DFT results

crystal, case, functional, remark, energy relative to the adsorbed state O* [eV]
O incorporated interstitially just under the mixed Co–Si termination of CoSi(100), "10.3 O/nm² adlayer (8 per cell), weakest-bound atom placed in its most stable position at most 2.15 Å beneath the surface, all others adsorbed", RPBE on rescaled rev-vdW-DF2 geometries, "the same calculation in rev-vdW-DF2 missed its lab check on pure metals; reference state: metastable, as a structure with a displaced host atom lies lower", 1.19